Calculations on Co2B (I4/mcm) (+1% uniaxial strain along [110], other dimensions held) with PBEsol+DMFT yield a long-time d-shell moment in the paramagnet (maximum over sites) of 0.441 Bohr magnetons, a maximum instantaneous local moment of a d shell of 1.489 Bohr magnetons and a quasi-particle mass in units of the bare band mass of 1.746.
With PBEsol+DMFT, we obtain for trigonal S10 V4 Zr1 (P-3m1) (-3% biaxial strain parallel to (0001)) a long-time d-shell moment in the paramagnet (maximum over sites) of 0.497 Bohr magnetons, a maximum instantaneous local moment of a d shell of 1.847 Bohr magnetons and a quasi-particle mass in units of the bare band mass of 1.459.
With PBEsol+DMFT, we obtain for rhombohedral Rh1 Ti2 V3 (R-3m) a long-time d-shell moment in the paramagnet (maximum over sites) of 0.185 Bohr magnetons, a maximum instantaneous local moment of a d shell of 1.909 Bohr magnetons and a quasi-particle mass in units of the bare band mass of 1.243.
With PBEsol+DMFT, we obtain for orthorhombic cobalt monoboride (Pnma) a long-time d-shell moment in the paramagnet (maximum over sites) of 0.077 Bohr magnetons, a maximum instantaneous local moment of a d shell of 1.404 Bohr magnetons and a quasi-particle mass in units of the bare band mass of 1.285.